Calculated properties

Task: estimate the MACE-MPA-0 (machine-learned potential) result for Ge4PbC3 (P3m1).
Answer: lowest optical phonon frequency at Γ (imaginary shown as negative) 37.97 cm-1

Task: estimate the HSE06 result for Cd2Mg5O7 (R3m).
Answer: theoretical minimum direct energy gap 1.592 eV and directionally averaged hole effective mass (harmonic mean) 1.272 m_0